DFT-LDA run on HfPd6Al (Amm2, orthorhombic) finished: calculated band gap = 0.0 eV